Computed values

crystal, functional, Nb-C bond length in the first product (bond formed by the reaction) [Å], MBO(Nb–C) for the new bond in the first product, Hirshfeld charge of Nb in the first product [e], newly formed Zn–O bond distance in product 2 [Å], Mayer bond order of the second product's new zinc–oxygen bond, partial atomic charge of zinc in the second product (Hirshfeld method) [e]
the gas-phase ligand exchange Nb(CH3O)5 + Zn(C2H5)2 → Nb(C2H5)(CH3O)4 + Zn(C2H5)(CH3O), ωB97X-D3(BJ), 2.18, 1.01, 0.93, 1.78, 0.90, 0.55